Simulation summary

- CoIn2 (Fddd), (011) surface: RPBE hydrogen adsorption energy calculated with the RPBE functional -0.06 eV, sulfur adsorption energy calculated with the RPBE functional -0.863 eV, RPBE adsorption energy of H relative to that of S 0.80 eV
- NiTaO$_4$ (#109): r2SCAN+U atomic volume 10.7 Å^3/atom
- Sc4FeAl3 (P4/mmm): r2SCAN, from the Fermi surface mean free-carrier plasma frequency ω$_{pl}$ 3.31 eV
- CdZnTeSe (#160): the study of doping limits (r2SCAN+rVV10, against HSE06's band edges) E$_{CBM}$ − E$_{pin}$ for n-type doping -0.35 eV, VBM-referenced Fermi energy at the hole-doping limit -0.41 eV
- calcium-ferrite-type CaGa2O4 (Pnma): r2SCAN+rVV10 incompressibility 195 GPa
- Cr$_2$Ni (#136): r2SCAN modulus of rigidity 96 GPa, Young modulus 228 GPa
- orthorhombic inverse perovskite Ca$_3$SiO (#62), Co interstitial: the study of a defect (r2SCAN, against HSE06's band edges) defect formation energy (DFE) with E$_F$ at the center of the band gap, under defect-favoring growth conditions 1.96 eV, formation energy of the interstitial with the Fermi level at midgap, referenced to the pure element 1.96 eV
- MgPd$_6$Al$_8$ (#148): r2SCAN net magnetic moment μ 0.00 μ_B/atom